## Ca₃Fe₂W₂O₁₂ in #160
r2SCAN+U results
avg. Bader vol. (Ca): 12.3 Å3
avg. Bader vol. (Fe): 7.2 Å3
avg. Bader vol. (W): 8.3 Å3
avg. Bader vol. (O): 13.6 Å3

## Ca₃Au₄Zn₄ in #71
r2SCAN meta-GGA results
avg. Bader vol. (Ca): 13.9 Å3
avg. Bader vol. (Au): 29.4 Å3
avg. Bader vol. (Zn): 16.3 Å3

## ScFe₆Ge₄ in #166
r2SCAN meta-GGA results
avg. Bader vol. (Sc): 10.7 Å3
avg. Bader vol. (Fe): 11.7 Å3
avg. Bader vol. (Ge): 17.2 Å3

## Ca₂Cd₂Sb₃ in #12
r2SCAN+rVV10 results
avg. Bader vol. (Ca): 15.3 Å3
avg. Bader vol. (Cd): 23.6 Å3
avg. Bader vol. (Sb): 40.5 Å3

## Fe₃CuSb₈ in #10
r2SCAN meta-GGA results
avg. Bader vol. (Fe): 13.3 Å3
avg. Bader vol. (Cu): 14.4 Å3
avg. Bader vol. (Sb): 25.3 Å3

## Rb2VIBr5 in Imm2
r2SCAN+U+rVV10 results
avg. Bader vol. (Rb): 28.3 Å3
avg. Bader vol. (V): 9.5 Å3
avg. Bader vol. (I): 43.1 Å3
avg. Bader vol. (Br): 36.4 Å3

## CdC₇H₂O₆·3H₂O in #1
r2SCAN meta-GGA results
avg. Bader vol. (Cd): 14.8 Å3
avg. Bader vol. (H): 2.9 Å3
avg. Bader vol. (C): 7.9 Å3
avg. Bader vol. (O): 16.2 Å3

## CsAgHfS3 in P21/m
r2SCAN+rVV10 results
avg. Bader vol. (Cs): 35.6 Å3
avg. Bader vol. (Ag): 18.3 Å3
avg. Bader vol. (Hf): 12.4 Å3
avg. Bader vol. (S): 28.3 Å3

## ScCoIrB2 in I-4m2
r2SCAN meta-GGA results
avg. Bader vol. (Sc): 9.6 Å3
avg. Bader vol. (Co): 11.0 Å3
avg. Bader vol. (Ir): 17.6 Å3
avg. Bader vol. (B): 9.0 Å3

## K₃Cr(AsO₄)₂ in #164
r2SCAN+U results
avg. Bader vol. (K): 18.1 Å3
avg. Bader vol. (Cr): 7.8 Å3
avg. Bader vol. (As): 7.5 Å3
avg. Bader vol. (O): 15.3 Å3

## Ti₄BC₂ in #63
r2SCAN meta-GGA results
avg. Bader vol. (Ti): 9.5 Å3
avg. Bader vol. (B): 16.6 Å3
avg. Bader vol. (C): 13.1 Å3

## Mn₂ScInO₆ in #146
r2SCAN+U results
avg. Bader vol. (Mn): 8.1 Å3
avg. Bader vol. (Sc): 8.5 Å3
avg. Bader vol. (In): 11.9 Å3
avg. Bader vol. (O): 12.5 Å3

## LaCo₂BC in #63
r2SCAN meta-GGA results
avg. Bader vol. (La): 17.6 Å3
avg. Bader vol. (Co): 11.9 Å3
avg. Bader vol. (B): 11.8 Å3
avg. Bader vol. (C): 11.0 Å3

## TbTe in #225
r2SCAN+rVV10 results
avg. Bader vol. (Tb): 18.9 Å3
avg. Bader vol. (Te): 38.8 Å3

## Rb3Ca2PaSe6 in C2/m
r2SCAN+rVV10 results
avg. Bader vol. (Rb): 28.5 Å3
avg. Bader vol. (Ca): 14.2 Å3
avg. Bader vol. (Pa): 20.1 Å3
avg. Bader vol. (Se): 39.5 Å3

## NiSnGe in #62
r2SCAN meta-GGA results
avg. Bader vol. (Ni): 14.0 Å3
avg. Bader vol. (Sn): 20.8 Å3
avg. Bader vol. (Ge): 18.5 Å3

## Na5CuO4 in P4/nmm
r2SCAN meta-GGA results
avg. Bader vol. (Na): 8.1 Å3
avg. Bader vol. (Cu): 11.5 Å3
avg. Bader vol. (O): 17.1 Å3

## Ni3Au2Sn2 in R-3m
r2SCAN meta-GGA results
avg. Bader vol. (Ni): 12.1 Å3
avg. Bader vol. (Au): 20.0 Å3
avg. Bader vol. (Sn): 16.8 Å3

## Sr16Mn8O29 in P1
r2SCAN+U results
avg. Bader vol. (Sr): 16.3 Å3
avg. Bader vol. (Mn): 8.6 Å3
avg. Bader vol. (O): 13.9 Å3

## Cr₂CoB₂ in #71
r2SCAN meta-GGA results
avg. Bader vol. (Cr): 8.9 Å3
avg. Bader vol. (Co): 10.3 Å3
avg. Bader vol. (B): 8.0 Å3

## Zr₄Zn₂S in #12
r2SCAN meta-GGA results
avg. Bader vol. (Zr): 17.6 Å3
avg. Bader vol. (Zn): 22.3 Å3
avg. Bader vol. (S): 20.9 Å3

## As₂SeS₂ in #166
r2SCAN+rVV10 results
avg. Bader vol. (As): 16.2 Å3
avg. Bader vol. (Se): 22.9 Å3
avg. Bader vol. (S): 25.6 Å3

## ZnFeVO₄ in #12
r2SCAN+U results
avg. Bader vol. (Zn): 10.7 Å3
avg. Bader vol. (Fe): 7.6 Å3
avg. Bader vol. (V): 7.7 Å3
avg. Bader vol. (O): 12.2 Å3

## Sr₂RhRuO₈ in #1
r2SCAN meta-GGA results
avg. Bader vol. (Sr): 17.1 Å3
avg. Bader vol. (Rh): 10.2 Å3
avg. Bader vol. (Ru): 9.2 Å3
avg. Bader vol. (O): 14.8 Å3

## Y₂PS in #123
r2SCAN meta-GGA results
avg. Bader vol. (Y): 15.1 Å3
avg. Bader vol. (P): 30.4 Å3
avg. Bader vol. (S): 27.3 Å3

## CaPt5Sn2 in Immm
r2SCAN meta-GGA results
avg. Bader vol. (Ca): 13.9 Å3
avg. Bader vol. (Pt): 21.3 Å3
avg. Bader vol. (Sn): 17.0 Å3

## C17H12FN3OS2 in P-1
r2SCAN+rVV10 results
avg. Bader vol. (C): 9.6 Å3
avg. Bader vol. (H): 6.1 Å3
avg. Bader vol. (O): 17.3 Å3
avg. Bader vol. (N): 13.3 Å3
avg. Bader vol. (S): 24.1 Å3
avg. Bader vol. (F): 15.9 Å3

## Ta₅Nb₆Au in #71
r2SCAN meta-GGA results
avg. Bader vol. (Ta): 18.4 Å3
avg. Bader vol. (Nb): 16.6 Å3
avg. Bader vol. (Au): 22.9 Å3

## RhSn3 in Cmce
r2SCAN meta-GGA results
avg. Bader vol. (Rh): 19.4 Å3
avg. Bader vol. (Sn): 22.7 Å3

## VMoSi in #189
r2SCAN meta-GGA results
avg. Bader vol. (V): 10.1 Å3
avg. Bader vol. (Mo): 15.7 Å3
avg. Bader vol. (Si): 15.2 Å3

## NaNiF₄ in #14
r2SCAN+U results
avg. Bader vol. (Na): 8.2 Å3
avg. Bader vol. (Ni): 7.2 Å3
avg. Bader vol. (F): 14.0 Å3

## Zr₂GaSb₃ in #115
r2SCAN meta-GGA results
avg. Bader vol. (Zr): 15.5 Å3
avg. Bader vol. (Ga): 19.1 Å3
avg. Bader vol. (Sb): 28.4 Å3